At the r²SCAN+rVV10 level, tricarbonyl(trimethylenemethane)ruthenium adsorbed on a full inhibitor layer of acetylacetone (enol) (bound by Hacac → C5H7O2* + ½ H2; 2.7 per nm²), less one molecule per cell, on bare W(110) (1.48 nm² cell) shows a minimum C(molecule)–W(surface) distance of 2.12 Å, a Δz of the precursor's Ru from the undisturbed layer's top heavy atom, positive above it of -0.9 Å and a Bader charge of the adsorbate of -2.91 e.